Calculated properties

HSE06 + transition-state theory with a kT/h prefactor predicts that a regular Si-Si bond near the interface of SiO2 on Si(001) (model 3) (1.6 Å into the Si from interface 1, total charge +1, reaction: Si-H-Si → Si-Si + H on a nearby anion) (remark: one path at one site in one model; not checked against measurements) has a log10 of the zero-point-corrected forward rate per second (at 125 °C) of -4.5 and a log10 of the zero-point-corrected forward rate per second (at 400 °C) of 2.8.
HSE06-D3//r²SCAN+rVV10 gives CF3COOH adsorbate on a clean TiO2(101) substrate (anatase phase) (not dissociated, surface concentration 0.86E14 cm-2) (remark: not checked against measurements) an adsorption energy (negative if bound) of -1.25 eV.
PBE0-D3(BJ)//ωB97X-D3(BJ) gives gaseous AlH2(OEt) (name: ethoxodihydridoaluminium) (remark: not checked against measurements) a vertical ionization energy of 10.10 eV, an adiabatic ionization energy of 9.37 eV, an adiabatic electron affinity of 0.26 eV and an anion vertical detachment energy of 1.00 eV.
PBE0-D3(BJ)//ωB97X-D3(BJ) predicts that the gas-phase dissociative electron attachment e⁻ + BCl2(OSiMe3) → BCl(OSiMe3) + Cl⁻ (remark: not checked against measurements) has a thermochemical threshold energy at 0 K of 1.56 eV.
PBE0-D3(BJ) predicts that the gas-phase reaction HfH2 → HfH + H has a Hf-H distance to the leaving ligand in the reactant of 1.829 Å, a total Wiberg-Mayer bond order to the leaving ligand of 0.87, a relaxed force constant of the bond that breaks of 167 N/m, a Bader charge on the leaving ligand in the reactant of -0.57 e and an electronic dissociation energy to unrelaxed fragments of 308 kJ/mol.
ωB97X-D3(BJ) gives gaseous GaMe(NH2)⁺ (singlet, cation of: amido(methyl)gallium) a zero-point energy of 1.669 eV, a lowest harmonic wavenumber of 54 cm-1 and a highest harmonic wavenumber of 3685 cm-1.
r²SCAN-D4//ωB97X-D3(BJ) gives gaseous CF2Br2 (name: dibromodifluoromethane) an adiabatic ionization energy of 10.33 eV.
transition-state theory with Eckart tunneling on ωB97M-V//ωB97X-D3(BJ) predicts that the gas-phase reaction between TiF4 and SiCl2 yielding the insertion product Ti(SiCl2F)F3 (remark: this method missed its lab check on rates; a lower saddle may exist; may be far slower at low pressure) has a log10 of the reaction probability per collision (100 °C, high-pressure limit) of -5.7, a log10 of the reaction probability per collision (200 °C, high-pressure limit) of -5.5, a log10 of the reaction probability per collision (300 °C, high-pressure limit) of -5.4 and a log10 of the reaction probability per collision (400 °C, high-pressure limit) of -5.3.
ωB97M(2)//PBE0-D3(BJ) predicts that the gas-phase reaction Sr(dmap)2 → Sr(dmap) + dmap (dmap: 1-dimethylamino-2-propoxo) (remark: not checked against measurements) has a bond dissociation enthalpy at 298 K of 431.5 kJ/mol.
r²SCAN on HSE06 geometries gives Si on the N site in beta-trisilicon tetranitride (No. 176) (charge 0, spin 1/2, on the N site with 3 Si at a mean 1.73 Å, about C3h symmetry, nucleus: Si with 3 N at 1.72 to 1.73 Å and 1 Si at 2.12 Å, 2.12 Å from the atom with the most spin, mean of 3 alike) (remark: this charge is never the stable one) a net spin on the atom (in its Voronoi cell) of 0.025 electrons.
rev-vdW-DF2 gives the surface reaction Al(C2H5)(acac)(ads) → Al(C2H5)(ads) + acac(ads) on Al/Co-terminated CoAl(110) (acac: acetylacetonate) (remark: this method puts whole depositions too far uphill; the program warned about an electronic state) a reaction energy (each species adsorbed separately) of 0.53 eV.
rev-vdW-DF2 gives the band of the O-H stretch of OH bonded to Si (the higher in wavenumber of 2 such; one mode per cell) on a-Si2N2O surface (1.7 NH2 nm⁻², 3.4 OH nm⁻², 3.4 NH nm⁻²) (cell covering 1.2 square nanometres) (remark: such values missed their lab check in r2SCAN+rVV10; one small patch, and a learned potential made the glass) a harmonic wavenumber of 3668 cm-1.
DFT (PBEsol) gives the band of the Ge-Cl stretch of Cl bonded to Ge (one mode per cell) at the reacting site before the step SiCl2(g) + Cl* → SiCl3* (at a surface Ge atom next to Ge) on Cl-covered Si(001)-2×1 (2.4 nm² cell) (remark: not checked against measurements) an infrared intensity (per cell, field normal to the surface) of 7.5 km/mol.
a collision-limit estimate on PBE0-D3(BJ) gives the gas-phase reaction AsMe2(OtBu) → AsMe2 + OtBu (remark: not checked against measurements) a log10 of an upper bound on the high-pressure rate constant in s⁻¹ (200 °C) of -12.5, a log10 of an upper bound on the high-pressure rate constant in s⁻¹ (300 °C) of -7.0 and a log10 of an upper bound on the high-pressure rate constant in s⁻¹ (400 °C) of -3.1.
transition-state theory on optB88-vdW//r²SCAN+rVV10 (no better than guessing on published processes) predicts that the initial uptake of isopropoxodimethylaluminium with no inhibitor on clean Cu(111) vs. methylated amorphous SiO2 as a proxy for SiOCH, with Si-CH3 and OH densities of 2.8 and 1.4 nm⁻² (precursor pressure at the surface 10 Pa) (remark: r2SCAN+rVV10 missed its lab check on sticking probabilities; first steps on ideal surfaces, not a film's selectivity; one patch of a glass that a learned potential made; the slab may have a lower form; this approach missed its lab check on selectivity; uptake on Cu(111) may be too high; uptake on SiOCH may be too high) has a log10 of the uptake rate on Cu(111) over that on SiOCH (150 °C) of -0.1 and a log10 of the uptake rate on Cu(111) over that on SiOCH (250 °C) of -0.6.
optB88-vdW//rev-vdW-DF2 gives AlCl overlayer on Rh(111) (1.01 nm² of surface per periodic cell) (remark: not checked against measurements; the surface itself rearranges) a mean adsorption energy per adsorbate (negative if bound) (11.9 per nm²) of -3.00 eV.